First-principles data

With DFT (r2SCAN), we obtain for ZrSmF$_7$ in P2$_1$/c a mean electron effective mass of 9.30 m_e.
With DFT (r2SCAN), we obtain for calcium scandate (CaSc$_2$O$_4$) in Cmcm a mean electron effective mass of 0.90 m_e.
Calculations on Hg$_2$BrF$_2$ in P$\bar{1}$ with r2SCAN+rVV10 yield a mean electron effective mass of 0.91 m_e.
Calculations on Cu$_2$K$_6$O$_5$ in C2/m with DFT (r2SCAN) yield a mean electron effective mass of 26.00 m_e.
With r2SCAN+rVV10, we obtain for PaOBr in R$\bar{3}$m a mean electron effective mass of 3.60 m_e.
With r2SCAN+U, we obtain for FeCd$_2$GeO$_4$ in P1 a mean electron effective mass of 0.83 m_e.
With r2SCAN+rVV10, we obtain for LiHBrCl in Cm a mean electron effective mass of 0.45 m_e.
Calculations on SnRaF4 in P4/nmm, #129 with r2SCAN+rVV10 yield a mean electron effective mass of 0.66 m_e.
With DFT (r2SCAN), we obtain for Ta$_2$CdSr$_3$O$_9$ in C2 a mean electron effective mass of 2.30 m_e.
Calculations on Ta$_2$Ac$_5$O$_{12}$ in C2/m with DFT (r2SCAN) yield a mean electron effective mass of 13.00 m_e.
Calculations on V$_4$NaO$_8$ in Cm with r2SCAN+U yield a mean electron effective mass of 7.30 m_e.
With r2SCAN+rVV10, we obtain for K$_2$TeSe$_2$ in Cmc2$_1$ a mean electron effective mass of 0.46 m_e.
Calculations on AgMn2InTe4 in I-42m with r2SCAN+rVV10 yield a mean electron effective mass of 0.78 m_e.
Calculations on MgRb$_2$Br$_4$ in I4/mmm with r2SCAN+rVV10 yield a mean electron effective mass of 0.36 m_e.
Calculations on ScSI in Pmmn with r2SCAN+rVV10 yield a mean electron effective mass of 2.00 m_e.
Calculations on C$_{13}$H$_{13}$F$_3$N$_2$O$_4$S in P$\bar{1}$ with r2SCAN+rVV10 yield a mean electron effective mass of 4.10 m_e.